CaPd2Sb (R-3m), on the lattice of SrPd2Sb by WC => theoretical band gap Eg 0.0 eV
S2SeTe3Zn6 (P1) by DFT-LDA => theoretical band gap Eg 1.0 eV
Ga4PAs2Sb (R3m), on the lattice of In4PAs2Sb by r2SCAN meta-GGA => theoretical band gap Eg 0.0 eV
TaTi2W2 (I4/mmm), in the TaW2Mo2 lattice by HSE06 hybrid DFT => theoretical band gap Eg 0.0 eV